Calculated properties

formula  space group  case  method  remark  result  measured
PbBrI  -  sheet  MACE-MPA-0 (machine-learned potential)  -  lowest optical phonon at the zone centre (negative if imaginary) 43.83 cm⁻¹  -
InN  F-43m  -  PBEsol  -  transverse speed of sound in a polycrystal 2.764 km/s; elastic Debye temperature 370.0 K  InN (P63mc): Debye temperature = 660 K (298 K)
BePbF₄  Pnma  -  rev-vdW-DF2  -  longest distance from Pb to its first shell of neighbours 2.457 Å  -
Cr₂VAs₂I₂  C2/m  -  PBEsol  -  calculated band gap 0.00 eV  -
HgMnSSe  Cm  -  PBEsol  -  volume 24.4 Å³ per atom  -
NaCuCl2  P4/mmm  -  PBE  -  volume 19.5 Å³ per atom  -
In₂Ga₂AlAs₅  R3m  R3m order with 14% unlike pairs  PBEsol  -  density 5.142 g/cm³; mean distance to the nearest neighbour 2.497 Å; lattice constant a 4.126 Å; lattice constant c 101.3 Å  -
ScMn₂AlAs  I4mm  spins alternating (100) planes  PBEsol  -  density of states within about 0.4 eV of the Fermi level 0.956 states/eV per atom; largest spin moment on one atom 2.205 μB; energy relative to the ferromagnetic start 135.0 meV per Mn atom  -
CsFe₂SiAs  I4mm  +1.5% biaxial strain in the (001) plane  r²SCAN  -  density of states within about 0.2 eV of the Fermi level 0.494 states/eV per atom; spin polarisation near the Fermi level -51.20 %; largest spin moment on one atom 1.703 μB  -
Mo₂SeTe₃  -  ultrathin sheet  PBEsol  -  lattice constant a 3.428 Å; lattice constant b 5.931 Å; mean distance to the nearest neighbour 2.610 Å; height between the outermost atoms 3.676 Å; shortest distance from Se to its first shell of neighbours 2.521 Å; longest distance from Se to its first shell of neighbours 2.531 Å  -
Sn2SeTe  R-3m  at 6 GPa  PET-OMat-S (machine-learned potential)  -  volume 27.1 Å³ per atom  -
ScAlBi2  R3m  on the lattice of ScAlSb2  PBE  -  mean distance to the nearest neighbour 2.737 Å; mean distance from the Bi site to its 4 nearest neighbours 2.781 Å  -
Ge₂SSe  P2₁/m  -  optB88-vdW  -  energy relative to the Pmn21 order -1.548 meV/atom  -
Ga₄N₃As  P3m1  -  LDA  -  volume 13.4 Å³ per atom  -
HfGeO₄  P-4m2  on the lattice of HfZrO4  GW (G0W0 from PBE)  -  calculated smallest direct gap 0.727 eV  -
CrS2  I-42d  -  HSE06  -  largest spin moment on one atom 2.589 μB  -
Mn₂AuSi  P4/mmm  -  LDA  -  volume 12.5 Å³ per atom  -
ScGaAl₂O₆  R3  -  PBEsol  -  volume 9.6 Å³ per atom  -
Ti₃SeS₂  P-6m2  -  GFN1-xTB (tight binding)  -  volume 16.5 Å³ per atom  -
ilmenite-type MnNiO₃  R-3  +1.6% biaxial strain in the (0001) plane  PBE  -  largest spin moment on one atom 2.398 μB  unstrained MnNiO3 (R-3): ordered moment = 2.2 μB (for Mn, neutron diffraction)
Cd₂AsBr  P3m1  -  PET-OMAD-S+D3(BJ) (machine-learned potential)  without LO-TO splitting  highest zone-center phonon 229 cm⁻¹  -
SnSiC2  P-4m2  -  PET-MAD-S 1.6 (machine-learned potential)  -  volume 13.0 Å³ per atom  -
MgCdZnO₃  P3m1  +1% biaxial strain in the (0001) plane, other dimensions held  PBEsol  -  mean distance to the nearest neighbour 2.023 Å; shortest distance from Mg to its first shell of neighbours 1.976 Å; longest distance from Mg to its first shell of neighbours 2.033 Å  -
In2SeS  P-6m2  +1% biaxial strain in the (0001) plane  vdW-DF-C09  doubtful: the gap is so narrow that the bands may be inverted  hole mass (harmonic mean over directions) 0.094 m_e  -